DFT results

| Crystal | Symmetry | Case | Theory | Remark | Result |
|---|---|---|---|---|---|
| α-quartz SiO2 | P3221, #154 | Si vacancy neighboring an O vacancy, net spin 0 μB at charge 0 and 1 μB at charge -1, in a metastable form at charge -1 | HSE06 | - | mass-weighted displacement ΔQ between charge states 0 and -1 7.56 amu^½ Å; maximum ionic displacement between the 0 and -1 charge states 0.89 Å |
| monoclinic HfO2 | - | C at an interstitial site, net spin 0 μB at charge 0 and 1 μB at charge -1, in a metastable form at charge 0 | HISS | one charge is never the lowest (negative U) | mass-weighted displacement ΔQ between charge states 0 and -1 3.14 amu^½ Å; maximum ionic displacement between the 0 and -1 charge states 0.37 Å |
| beta-Si3N4 | - | Pt at an interstitial site, net spin 1 μB at charge +1 and 0 μB at charge 0 | HSE06 | - | mass-weighted displacement ΔQ between charge states +1 and 0 10.04 amu^½ Å; maximum ionic displacement between the +1 and 0 charge states 0.69 Å |
| 4H-SiC | P63mc | O on C's site, on the quasi-cubic site of C, net spin 1 μB at charge +1 and 0 μB at charge 0, in a metastable form at charge +1 | r2SCAN | - | mass-weighted displacement ΔQ between charge states +1 and 0 3.99 amu^½ Å; maximum ionic displacement between the +1 and 0 charge states 0.57 Å |
| hexagonal GaN | - | F at an interstitial site, net spin 0 μB at charge +1 and 1 μB at charge 0 | DD-r2SCAN | one charge is never the lowest (negative U) | mass-weighted displacement ΔQ between charge states +1 and 0 4.96 amu^½ Å; maximum ionic displacement between the +1 and 0 charge states 0.84 Å |
| diamond cubic Si | Fd-3m, #227 | single vacancy, net spin 0 μB at charge 0 and 1 μB at charge -1 | HSE06 | the spin is unsure | mass-weighted displacement ΔQ between charge states 0 and -1 2.88 amu^½ Å; maximum ionic displacement between the 0 and -1 charge states 0.23 Å |
| α-Al2O3 | R-3c | Se on O's site, net spin 0 μB at charge +4 and 1 μB at charge +3 | r2SCAN | it has rearranged away from the named sites; one charge is never the lowest (negative U); an unsure charge correction | mass-weighted displacement ΔQ between charge states +4 and +3 3.24 amu^½ Å; maximum ionic displacement between the +4 and +3 charge states 0.31 Å |